{"compound": "monoclinic ZrO2", "system": "complex formed by a niobium-on-zirconium substitution and a carbon-on-oxygen substitution, O site (4 × Zr, 2.15–2.27 Å), q = -1", "method": "r2SCAN meta-GGA", "remark": "such values missed their lab check", "O 1s XPS binding energy shift from the pristine host (initial-state approximation, one atom 4.7 Å away from the defect center) [eV]": -0.27, "O 1s XPS binding energy shift from the pristine host (initial-state approximation, one atom 5.1 Å away from the defect center) [eV]": -0.27}